Calculated properties

CsYSTe [R3m, No. 160] | vdW-DF-cx | mean atomic volume 32.7 Å3/atom
Sn3SeS5 [R3, No. 146] | HSE06+D3(BJ) | mean atomic volume 22.3 Å3/atom
Cd3Hg2Zn3S8 [P3m1, No. 156], under 3 GPa | DFT-HSE06 | mean atomic volume 22.5 Å3/atom
Rb2CdZnAs2 [P-6m2, No. 187] | PET-MAD-S 1.6+D3(BJ) (machine-learned potential) | elastic stiffness coefficient c44 16.65 GPa | Poisson's ratio (Hill) 0.230 | longitudinal sound velocity vl (polycrystalline) 3.559 km/s | isotropic aggregate VS 2.109 km/s | θD from the mean sound velocity 224.9 K
Cd2MgBeS2Se2 [Pm, No. 6] | PET-OMat-S (machine-learned potential) | mean atomic volume 23.9 Å3/atom
Ga6P2As3Sb [P3m1, No. 156] | optB86b-vdW | ΔHf -0.26 eV/atom
AuCu [Pmmn, No. 59] | LAK | DOS within ~0.2 eV of EF 0.268 states/eV per atom | average Fermi velocity 10.12 10⁵ m/s
Pb2Zn2Se3Te [Pm, No. 6] | B1WC | calculated band-gap energy 1.47 eV